Calculated properties

Within r²SCAN, Sr2Ca2Mg (I4/mmm) is found to have an electron-phonon coupling parameter λep of 0.25, a relative contribution of the three lowest phonon branches to λ of 32 %, a critical temperature for superconductivity of 0.00 K, an anisotropic Tc of 0.00 K, a γ (with electron-phonon mass enhancement) of 18 mJ/(K² mol of formula units) and a density of states at the Fermi level for both spins of 1.25 per eV per atom.
Within r²SCAN, tetragonal O4PtSn (I41md, tetragonal) is found to have a ν of the strongest IR band of 688 1/cm, an IIR of the strongest band of 1143 km/mol, a total IR intensity of 3724 km/mol and a highest infrared-active longitudinal optical mode frequency of 752 1/cm.
Within r²SCAN+rVV10, hexagonal In2S4Zn (P-3m1, trigonal) (at 300 K) is found to have a κL of 4.0 W/m·K, an isotopically pure lattice thermal conductivity of 4.1 W/m·K, a phonon thermal conductivity κph in grains of size 100 nm of 2.8 W/m·K, a lattice thermal diffusivity of 2.4 mm²/s, a CV of 1.64 MJ/(m³ K) and a heat-capacity-weighted anharmonic linewidth-to-frequency ratio in percent of 6.5.
Within r²SCAN, K2Ca(CO3)2 (R-3m) is found to have a hole polaron binding energy (Fröhlich model) of 354 meV and a Fröhlich polaron binding energy Ep (electron) of 214 meV.